Simulation summary

According to DFT-r2SCAN, ordered In0.25Ga1.75O3(110) in P-1 has an IP of 7.1 eV.
According to r²SCAN+rVV10, RbDyCdSe3 in Cmcm has an elongation of the equilibrium crystal habit of 1.07, an ECS flatness of 1.47, a proportion of the equilibrium particle surface occupied by the dominant facet type of 37 %, an area-weighted mean surface energy from the Wulff construction of 0.47 J m⁻², an E_f of a 5 nm nanoparticle of -1.465 eV per atom and a Wulff shape sphericity Ψ of 0.89.
At the DFT-r2SCAN level, UCu4Si2 in Pnnm shows a volume of 15 A^3/atom.
According to the study of doping limits (r²SCAN+rVV10, against HSE06's band edges), SrP3 in C2/m has an n-type dopability limit below the conduction-band minimum (CBM) of -0.45 eV and an E_pin(p-type) − E_VBM of -0.49 eV.
At the DFT-r2SCAN level, Ti2Ge(012) in Pnma shows a surface energy of 1.9 J m⁻².
According to PET-MAD, on structures that it relaxed and DFT didn't, hexagonal perovskite barium nickel trioxide(10-10) (remark: on (10−10), O next to Ba, H to O) has a dissociation barrier of adsorbed H2O (MLIP, on MLIP-relaxed structures) of 0.77 eV, a MLIP transition-state energy for H2O dissociation on MLIP-relaxed structures of -0.23 eV and a dissociative adsorption energy of H2O with fragments on neighboring sites, relaxed and evaluated with a machine-learned potential of -0.27 eV.
According to DFT-r2SCAN, Ba2La2Se5 in Cmce has a density of 5.69 g/cm^3, an energy above the lowest-energy combination of other phases of 14 meV/atom and a cohesive energy of 5.10 eV per atom.
At the DFT-r2SCAN level, ScInS3 in C2/m shows a magnetization M of 0.0 μB per atom.
At the r²SCAN+rVV10 level, the (010) surface of MgZn2Te3 in Cc shows a surface energy of 0.4 J m⁻².
According to DFT-r2SCAN, BiCo2O6 in P-31m has a formation energy per atom of -1.1 eV per atom.
At the DFT-PBEsol level, SrCu2O2 in I41/amd shows a formation energy per atom of -1.4 eV per atom.
According to r²SCAN+rVV10, Tl2Te5O13 in P-1 has a formation energy per atom of -1.1 eV per atom.
At the revTPSS level, half-Heusler DyPtBi shows a formation energy per atom of -1.0 eV per atom.
At the DFT-r2SCAN level, Zr4Zn2O in C2/m shows a volume of 18 A^3/atom.
According to B3LYP, Ba7ScW8O32 in I-4 has a density of 6.12 g/cm^3 and an energy above the lowest-energy combination of other phases of 71 meV/atom.
According to r²SCAN+U, Ni2GaO2(BO3) in Pbam has a density of 5.46 g/cm^3 and an energy above the lowest-energy combination of other phases of 22 meV/atom.